Simulation summary

ωB97M-V//ωB97X-D3(BJ) run on gas-phase DEA reaction H2CS + e⁻ → HCS⁻ + H (remark: not checked against measurements) finished: minimum energy thermochemically required for the reaction at 0 K = 3.01 eV
a mean-field microkinetic model on optB88-vdW//rev-vdW-DF2 (worse than guessing on published processes) run on thermal ALD of MoSi2 on Si-terminated tetragonal MoSi2(112) using MoCl4, SiCl4 and H2 in sequence, doses: 10 Pa for 2 s then 100 Pa for 10 s then 100 Pa for 10 s, with 5 s purges (remark: this model missed its lab check; some by-products' volatility is assumed; no growth of MoSi2; that may be false, as this functional puts deposition too far uphill; not yet steady) finished: net Mo growth per cycle at 300 °C = 0.044 atoms/nm², net Si growth per cycle at 300 °C = 0.00 atoms/nm²
DFT-r2SCAN run on amorphous InGaZnO4 (cooled at 3 K/ps), In atom (bonded to 6 O; 3.90 Å from the defect) (the lower in coupling of 2 such) at an O vacancy holding one H (charge -1; as H on metal; the missing O was bonded to 1 In, 1 Ga and 1 Zn; nearest metals In at 1.7 Å, Ga at 1.8 Å, Zn at 2.1 Å, Zn at 2.8 Å and Ga at 3.1 Å) (remark: such values missed their lab check, which had only other elements; a learned potential made the glass; metals trap two of the electrons, and in HSE06 such forms are almost never as stable as charge +1) finished: ¹¹⁵In C_Q = 153 MHz, EFG tensor asymmetry = 0.78
r2SCAN on r2SCAN+rVV10 geometries run on a-C:H network whose H atomic fraction is 36% (represented by C96H54), one NO molecule, one simulation cell's bottleneck, ring of 17 C atoms, centered 1.46 Å from the closest atom of the pristine glass, closest contact N···H = 1.98 Å (remark: not checked against measurements; the glass is a bond-switching model; the search can miss sites where the gas takes an electron or reacts; a lower path may be missing) finished: energy barrier for permeation from the gas phase to the highest saddle point on the most favourable path through the glass = 1.68 eV, migration barrier from the lowest-energy site to the highest saddle point on the most favorable path through the glass = 1.74 eV
HSE06 on r2SCAN+rVV10 geometries run on HfO2 (polar orthorhombic, Pca2_1) with Sc on 6.25% of cation sites and O-site vacancies of which 1.56% of O sites are compensating and 1.56% uncompensated, stress-free, single Hf30Sc2O62 special quasirandom structure, lowest-barrier path found without constraints for polarization reversal in 32 formula units finished: calculated band gap (at the transition state) = 2.5 eV
CCSD(T)//ωB97X-D3(BJ) run on gas-phase dissociation SnH3(SMe) → SnH2(SMe) + H (remark: not checked against measurements) finished: bond cleavage energy at 0 K = 3.11 eV
DFT-HSE06 run on ZrO2 in P42/nmc, interstitial iron atom (Fe_i), μi = μi(pure element) for every species (remark: a lower state may be missing; a hybrid suits this metal reservoir poorly; not checked against measurements) finished: defect formation energy ΔHD,q (q = 0, EF = EV) = 4.25 eV
r2SCAN+rVV10//rev-vdW-DF2 run on solid Ni(S2CNEt2)2, 2 formula units per primitive cell of the P21/c molecular crystal (remark: the same calculation in rev-vdW-DF2 missed its lab check on differences between like compounds; melting and decomposition are ignored) finished: decadic logarithm of the saturation pressure p_sat in Pa at 25 °C = -10.7, decadic logarithm of the saturation pressure p_sat in Pa at 225 °C = 0.7, decadic logarithm of the saturation pressure p_sat in Pa at 275 °C = 2.3, decadic logarithm of the saturation pressure p_sat in Pa at 325 °C = 3.5, sublimation temperature T_sub at a vapour pressure of 1 mmHg = 543 K
r2SCAN-D4//ωB97X-D3(BJ) run on reaction Co(OH)(g) + e⁻ → Co⁻(g) + OH(g) (remark: not checked against measurements) finished: minimum energy thermochemically required for the reaction at 0 K = 2.68 eV
DFT-PBEsol run on CuLuSb2 in P4/nmm, at the r2SCAN equilibrium geometry finished: average Fermi velocity = 10.1 ×10⁵ m/s
transition-state theory on HSE06-D3(BJ)//r2SCAN+rVV10 run on Si(100)-(2×1), with one H on each dimer atom, reaction MoO2Br2 → MoOBr2(H)* + O* (in which its Mo-O bond parts, with what it took from the surface in brackets), 1.18 nm² cell, gas at 10 Pa (remark: r2SCAN+rVV10 missed its lab check on sticking probabilities) finished: log10(net TOF / s⁻¹) at 150 °C, without competing reactions = -4.8, log10(net TOF / s⁻¹) at 250 °C, without competing reactions = -4.1, log10(net TOF / s⁻¹) at 350 °C, without competing reactions = -3.6, log10(net TOF / s⁻¹) at 450 °C, without competing reactions = -3.3
DFT (LDA) run on La/V co-substituted ZrO2 (monoclinic, P21/c) with cation fractions of 6.25% and 6.25%, respectively, zero external stress, random alloy modelled by one Zr28La2V2O64 SQS (remark: not checked against measurements) finished: calculated band gap (counting any defect levels) = 2.0 eV
r2SCAN+rVV10 run on Ge(100)-(2×1):H with one H on each dimer atom, etch step (*Ge)2(*GeH)GeH + H2O(g) → (*Ge)(*GeH)GeH(OH) + *GeH (H2O breaking the Ge-Ge back bond), 1.28 nm² supercell (remark: not checked against measurements) finished: adsorption energy of the reactant in the initial state, negative when bound = -0.26 eV, energy of reaction, separated reactants to product = 0.69 eV
DFT-PBEsol run on orthorhombic Hf0.5Zr0.5O2 MIM capacitor with (111)-oriented TiN electrodes, 5.6 added O atoms per nm² and one Hf replaced by La, interface 1, 2.8 Å from the electrode's outer plane, site bound to 7 O, 6.3×10¹³ /cm² (remark: one site in one model; the oxide holds a little charge at the Fermi level; only its sign was checked against measurements) finished: shift in electron barrier height (positive if the EWF increases) = 0.08 eV
r2SCAN+rVV10 run on interstitial F at the coincidence interface of C54 TiSi2(001) with two sheets of graphene, one solute atom per 0.59 nm², matched at 1:4 surface cells, rotated by 0.1°, graphene strained by -2.8% and -3.4%, with a the shortest axis and c the longest (remark: the same calculation in r2SCAN missed its lab check; an idealized interface, with no sites tried inside the graphene) finished: per-solute change in Griffith work of fracture with the solute retained on the graphene surface (Rice-Wang theory, negative if embrittling) = 2.98 eV, change in the work of separation per area (solute on the graphene fracture surface) = 0.81 J/m²
r2SCAN+rVV10 run on Sc substituting for Ga paired with O substituting for N at the 180° domain wall on (21-30) in wurtzite GaN, IDB* wall with one kink per 2.5 unit cells, moving by kink propagation, q = +1, defect sites (0.333, 0.667, 0) and (0.333, 0.667, -0.5) in the non-polar parent cell, wall area per defect 87 Å² finished: shortest bond length of O in the energetically favoured domain = 2.01 Å, O Bader charge in the more stable domain = -1.37 e
PBEsol ΔSCF on r2SCAN+rVV10 geometries run on (0001) face of beta-Si3N4 bearing 6.0 NH2 and 6.0 NH species per square nanometre, surface N atom (bonded to 2 H and 2 Si; donating 2 H bonds to N; 1.4 Å below the adsorbate-free surface's top heavy atom) beside the adsorbed product of the step N-H* + MoF6 → N-MoF5* + HF, surface coverage 0.67 nm⁻² (remark: its lab check passed, but had no case like this; the product may have lower forms) finished: N 1s binding energy (referenced to the vacuum level of the adsorbate-free surface, calibrated to one measured line) = 402.91 eV, XPS chemical shift of N 1s from the substrate component = 2.36 eV
r2SCAN+rVV10 run on one Ir atom on suspended single-layer 1T-SnS2 with a closest-spaced pair of V_S, one per face, initial adsorption site, periodic layer of 46 atoms per supercell finished: E_HOMO vs. vacuum level on the side with the atom = -5.91 eV, E_LUMO − E_vac (atom side) = -5.42 eV
PBE0-D3(BJ) run on the gas-phase reaction Ti(NMe2)2(OH)2 → Ti(NMe2)2(OH) + OH finished: reactant Ti-O distance to the leaving group = 1.829 Å, cumulative Wiberg-Mayer bond order of the leaving ligand to the remaining fragment = 0.91, inverse compliance constant of the breaking bond = 309 N/m, Bader charge of the leaving ligand in the reactant = -0.63 e, unrelaxed electronic dissociation energy = 502 kJ/mol
DFT-r2SCAN run on In-Ga-Zn oxide (amorphous, 2:2:1 metal atomic ratio), Zn atom (neighbours O at 1.95, 1.95, 1.97 and 2.06 Å; H at 2.03 Å; nearest metal Zn at 2.92 Å; 2.03 Å from the defect) at interstitial H (charge 0; as H on metal; nearest metals Zn at 2.0 Å, Zn at 2.1 Å, Ga at 2.8 Å, Zn at 2.9 Å and Ga at 3.0 Å) (remark: a learned potential made the glass; this form is never the stable one in HSE06) finished: s-orbital spin population in the atom's PAW sphere = -0.008 electrons, p-projected spin density integrated over the atomic PAW sphere = -0.005 electrons, on-site d spin population (PAW sphere) = 0.028 electrons
HSE06 ΔSCF on r2SCAN geometries run on In-Ga-Zn oxide (amorphous, 4:2:3 metal atomic ratio), metal with a share of the trapped electrons at interstitial H (charge -1; with two electrons trapped on metals) (remark: not checked against measurements; a learned potential made the glass; most sites may ionize in a larger cell; some sites include a lasting rearrangement of the glass; most sites are probably less stable than at charge +1) finished: 1σ scatter in ΔEB(In 3d) over 28 sites where the atom is In = 0.32 eV, 1σ scatter in ΔEB(Zn 2p) over 5 sites where the atom is Zn = 0.32 eV
r2SCAN+rVV10 run on clean monoclinic HfO2(-111) surface, band of the Mo-Cl stretch of Cl bonded to Mo (one mode per cell) at the reacting site after the step MoO2Cl2 → MoO2Cl* + Cl*, 1.3 nm² surface cell (remark: not checked against measurements; the product may have lower forms) finished: IR intensity per cell with the field normal to the surface = 42 km/mol
DFT (LDA) run on anatase polymorph of TiO2 with 1 O-site vacancy and substitution of 2 Ti by Er per 8 formula units, minimum-energy configuration among those examined, symmetry P1, at zero applied stress, ideal anatase axes ordered a ≤ b (remark: not checked against measurements; the anatase cell is probably only metastable; the anatase cell is partly reconstructed) finished: a = 3.554 Å, cell parameter along the b axis = 3.712 Å, c lattice parameter = 10.458 Å, volume per formula unit = 34.36 Å³, maximum angular distortion of the unit cell from 90° = 3.9 deg
HSE06 (relaxed in HSE06) run on O-site N dopant in amorphous InGaZnO (In/Ga/Zn = 2/1/3), at an O site originally bonded to Ga at 1.86 Å, Zn at 1.95 Å, Ga at 1.95 Å (remark: a learned potential made the glass; not checked against measurements, and a related check on crystals missed; the RPA puts such levels lower in energy; one site in one model; the glass itself moved as HSE06 relaxed it) finished: transition level ε(−/+) measured down from the CBM = 0.74 eV
r2SCAN on r2SCAN+rVV10 geometries run on α-cristobalite SiO2(101) with 4.9 Si-H per nm², surface Si atom (bonded to 4 O; 1.0 Å below the surface's top heavy atom; one of 4 alike) finished: ground-state q_Bader(Si) = 3.23 e, q_Bader(Si) with the core hole (hole charge included) = 3.52 e
DFT-r2SCAN run on zincblende Al0.83Sc0.17N doped with O on 12.5% of anion sites and compensated by vacancies on 4.17% of cation sites, zero external stress, random alloy modelled by one Al38Sc8N42O6 SQS (remark: not checked against measurements) finished: lattice constant a = 4.436 Å
RPBE//rev-vdW-DF2 run on adsorbed HCO on Rh(111) with preadsorbed O at 7.9 atoms/nm², supercell area of 1.01 nm² (remark: the same calculation in rev-vdW-DF2 missed its lab check on clean surfaces; the layer rearranges into a higher form than its reference, and a lower one may exist; the search may have missed a lower arrangement of the layer) finished: E_f [CH4(g)/H2O(g)/H2(g) reference] = 2.85 eV
transition-state theory on ωB97M-V//r2SCAN+rVV10 run on amorphous Al2O3 surface with an OH density of 7.2 nm⁻², reaction [C2H3O2]* + MoO2Br2 → Br* + [C2H3O2]MoO2Br* at a full inhibitor layer of acetic acid (bound by AcOH + OH* → C2H3O2* + H2O; 5.4 per nm²), 10 Pa gas pressure, 1.11 nm² cell (remark: not checked against measurements; a chelated product may be lower; from a constrained structure, not a true saddle; includes a rearrangement of the surface; one patch of a glass that a learned potential made; other bonds change too; the product can fall back, so it assumes a further step that takes 1 s; the reference layer relaxed to a lower form; the slab has a lower form; with estimated vibrations) finished: log10(net TOF / s⁻¹) at 250 °C, without competing reactions = -15.7, log10(net TOF / s⁻¹) at 400 °C, without competing reactions = -15.3, log10(net TOF / s⁻¹) at 550 °C, without competing reactions = -15.0
ωB97M-V//ωB97X-D3(BJ) run on gaseous Zn(vinyl)2, name: divinylzinc finished: C 2p weight in the hole orbital created by vertical ionization = 71 %, H 1s weight in the hole orbital created by vertical ionization = 16 %, C 2s weight in the hole orbital created by vertical ionization = 9 %, contribution from outside the free atoms' occupied shells to the orbital emptied by vertical ionisation = 5 %, root-mean-square radius of the orbital emptied on vertical ionisation = 2.3 Å
r2SCAN ΔSCF on HSE06 geometries run on Al0.5Ga0.5N coherently grown on (0001)-oriented GaN, mean line of the regular Ga atoms inside the GaN in a stack (remark: one small model of the interface; the alloy is an ordered stand-in) finished: ΔEB(Ga 2p) relative to GaCl3(g) (solid from E_VBM of GaN, gas from E_vac) = -10.55 eV
scalar-relativistic PBE0 run on isolated neutral Br–Mo diatomic system, collision: head-on, energy: CM frame, electronic state: lowest found (remark: not checked against measurements) finished: r_min at 1000 eV = 0.633 Å, r_min at 3000 eV = 0.4561 Å
r2SCAN-D4//PBE0-D3(BJ) run on gas-phase reaction WBr4 + H2 → WHBr3 + HBr (remark: not checked against measurements) finished: ΔH(298 K) of reaction = 117.1 kJ/mol